Simulation summary

[r²SCAN] phosphorus interfacial diffusion at the coincidence-lattice interface of Cu(111) against Ta-terminated WC-type TaN(0001), 4:3 supercell match, relative rotation 30°, with the strain (-0.6% and -0.6%) applied to TaN (remark: this method missed its lab check; an idealized interface; may depend on the cell's width): barrier to phosphorus migration by an interstitial or interstitialcy mechanism along [-101] = 1.12 eV, barrier to phosphorus migration by an interstitial or interstitialcy mechanism along [1-21] = 1.12 eV